{"compound": "the gas-phase dissociation GaEtCl → GaEt + Cl", "method": "PBE0-D3(BJ)//ωB97X-D3(BJ)", "remark": "not checked against measurements", "bond dissociation energy at 0 K [eV]": 3.12}
{"compound": "As–SH bond cleavage in gas-phase As(SH)", "method": "ωB97M-V//ωB97X-D3(BJ)", "remark": "not checked against measurements", "bond dissociation energy at 0 K [eV]": 2.50}
{"compound": "gas-phase dissociation SiF3(SMe) → SiF3 + SMe", "method": "r2SCAN-D4//ωB97X-D3(BJ)", "remark": "not checked against measurements", "bond dissociation energy at 0 K [eV]": 3.81}
{"compound": "SeO + OH dissociation channel of the isolated SeO(OH) molecule", "method": "r2SCAN-D4//ωB97X-D3(BJ)", "remark": "not checked against measurements", "bond dissociation energy at 0 K [eV]": 2.53}
{"compound": "Pd–OAc bond cleavage in gas-phase Pd(OAc)", "method": "B2GP-PLYP-D3(BJ)//ωB97X-D3(BJ)", "remark": "not checked against measurements", "bond dissociation energy at 0 K [eV]": 2.78}
{"compound": "gas-phase dissociation APTES → CH3CH2OSi(OCH2CH3)CH2CH2CH2NH2 + OEt", "system": "parent molecule: (3-aminopropyl)triethoxysilane", "method": "r2SCAN-D4//ωB97X-D3(BJ)", "remark": "not checked against measurements; a structure keeps a stray imaginary mode", "bond dissociation energy at 0 K [eV]": 4.75}
{"compound": "cleavage of the SiOF–Br bond in gas-phase SiOFBr", "method": "CCSD(T)//ωB97X-D3(BJ)", "remark": "not checked against measurements", "bond dissociation energy at 0 K [eV]": 3.66}
{"compound": "cleavage of the SbHF–H bond in gas-phase SbH2F", "method": "ωB97M-V//ωB97X-D3(BJ)", "remark": "not checked against measurements", "bond dissociation energy at 0 K [eV]": 2.72}
{"compound": "cleavage of the SnBr3–Br bond in gas-phase SnBr4", "method": "CCSD(T)//ωB97X-D3(BJ)", "remark": "not checked against measurements", "bond dissociation energy at 0 K [eV]": 2.97}
{"compound": "gas-phase dissociation InMe(tBu) → In(tBu) + CH3", "method": "ωB97M-V//ωB97X-D3(BJ)", "remark": "not checked against measurements", "bond dissociation energy at 0 K [eV]": 1.21}
{"compound": "gas-phase dissociation MgCl(OiPr) → Mg(OiPr) + Cl", "method": "B2GP-PLYP-D3(BJ)//ωB97X-D3(BJ)", "remark": "not checked against measurements", "bond dissociation energy at 0 K [eV]": 4.71}
{"compound": "gas-phase CoH homolysis to Co and H", "method": "r2SCAN-D4//ωB97X-D3(BJ)", "remark": "not checked against measurements; the double hybrid and the other functionals disagree", "bond dissociation energy at 0 K [eV]": 2.61}
{"compound": "cleavage of the Rh(CO)3–Cl bond in gas-phase RhCl(CO)3", "method": "PBE0-D3(BJ)//ωB97X-D3(BJ)", "remark": "not checked against measurements", "bond dissociation energy at 0 K [eV]": 3.61}
{"compound": "GeH2 + OH dissociation channel of the isolated GeH2(OH) molecule", "method": "PBE0-D3(BJ)//ωB97X-D3(BJ)", "remark": "not checked against measurements", "bond dissociation energy at 0 K [eV]": 3.16}
{"compound": "the gas-phase dissociation In(iPr-fmd)2 → In(iPr-fmd) + iPr-fmd", "system": "iPr-fmd: N,N'-diisopropylformamidinato", "method": "PBE0-D3(BJ)//ωB97X-D3(BJ)", "remark": "not checked against measurements", "bond dissociation energy at 0 K [eV]": 1.50}
{"compound": "gas-phase dissociation Cu(hfac)(vtms) → Cu(hfac) + SiMe3(vinyl)", "system": "hfac: hexafluoroacetylacetonato, vtms: vinyltrimethylsilane", "method": "B2GP-PLYP-D3(BJ)//ωB97X-D3(BJ)", "remark": "not checked against measurements", "bond dissociation energy at 0 K [eV]": 1.98}
{"compound": "gas-phase dissociation Si(NMe2)(OMe)3 → Si(NMe2)(OMe)2 + OCH3", "method": "r2SCAN-D4//ωB97X-D3(BJ)", "remark": "not checked against measurements", "bond dissociation energy at 0 K [eV]": 4.88}
{"compound": "C6F5 + CF3 dissociation channel of the isolated C7F8 molecule", "system": "parent molecule: octafluorotoluene", "method": "B2GP-PLYP-D3(BJ)//ωB97X-D3(BJ)", "remark": "not checked against measurements", "bond dissociation energy at 0 K [eV]": 4.58}
{"compound": "gas-phase dissociation IrCp(CO)(PH3) → IrCp(CO) + PH3", "method": "B2GP-PLYP-D3(BJ)//ωB97X-D3(BJ)", "remark": "not checked against measurements; a ground state's spin is unsure", "bond dissociation energy at 0 K [eV]": 2.84}
{"compound": "gas-phase dissociation Co(allyl)(CO) → Co(CO) + allyl", "method": "CCSD(T)//ωB97X-D3(BJ)", "remark": "not checked against measurements", "bond dissociation energy at 0 K [eV]": 2.85}
{"compound": "gas-phase dissociation SiH3Et → SiH2Et + H", "method": "PBE0-D3(BJ)//ωB97X-D3(BJ)", "remark": "not checked against measurements", "bond dissociation energy at 0 K [eV]": 3.73}
{"compound": "RuCl + OH dissociation channel of the isolated RuCl(OH) molecule", "method": "CCSD(T)//ωB97X-D3(BJ)", "remark": "not checked against measurements", "bond dissociation energy at 0 K [eV]": 3.93}
{"compound": "gas-phase dissociation c-C4H7F → C4H6F (SMILES F[C]1CCC1) + H", "system": "parent molecule: fluorocyclobutane", "method": "CCSD(T)//ωB97X-D3(BJ)", "remark": "not checked against measurements", "bond dissociation energy at 0 K [eV]": 4.24}
{"compound": "the gas-phase dissociation ZrMeF3 → ZrF3 + CH3", "method": "B2GP-PLYP-D3(BJ)//ωB97X-D3(BJ)", "remark": "not checked against measurements", "bond dissociation energy at 0 K [eV]": 3.12}
{"compound": "gas-phase dissociation ZrF2(NMe2)2 → ZrF(NMe2)2 + F", "method": "B2GP-PLYP-D3(BJ)//ωB97X-D3(BJ)", "remark": "not checked against measurements", "bond dissociation energy at 0 K [eV]": 6.72}
{"compound": "gas-phase dissociation SnH2(thf) → SnH(thf) + H", "system": "thf: tetrahydrofuran", "method": "r2SCAN-D4//ωB97X-D3(BJ)", "remark": "not checked against measurements", "bond dissociation energy at 0 K [eV]": 2.69}
{"compound": "Mo(CO)2 + N2 dissociation channel of the isolated Mo(CO)2(N2) molecule", "method": "B2GP-PLYP-D3(BJ)//ωB97X-D3(BJ)", "remark": "not checked against measurements; a ground state's spin is unsure", "bond dissociation energy at 0 K [eV]": 1.47}
{"compound": "the gas-phase dissociation SiCl3(OPh) → SiCl2(OPh) + Cl", "method": "ωB97M-V//ωB97X-D3(BJ)", "remark": "not checked against measurements", "bond dissociation energy at 0 K [eV]": 4.90}
{"compound": "cleavage of the GeFI–I bond in gas-phase GeFI2", "method": "B2GP-PLYP-D3(BJ)//ωB97X-D3(BJ)", "remark": "not checked against measurements", "bond dissociation energy at 0 K [eV]": 0.89}
{"compound": "gas-phase dissociation nBuOH → CH3CH2CH2CH2O + H", "system": "parent molecule: 1-butanol", "method": "ωB97M-V//ωB97X-D3(BJ)", "remark": "not checked against measurements", "bond dissociation energy at 0 K [eV]": 4.32}
{"compound": "cleavage of the HfCl2(OSiH3)–Cl bond in gas-phase HfCl3(OSiH3)", "method": "B2GP-PLYP-D3(BJ)//ωB97X-D3(BJ)", "remark": "not checked against measurements", "bond dissociation energy at 0 K [eV]": 5.32}
{"compound": "gas-phase dissociation MoCp(CO) → MoCp + CO", "method": "CCSD(T)//ωB97X-D3(BJ)", "remark": "not checked against measurements; some of this molecule's thresholds have a large triples correction; a ground state's spin is unsure", "bond dissociation energy at 0 K [eV]": 2.28}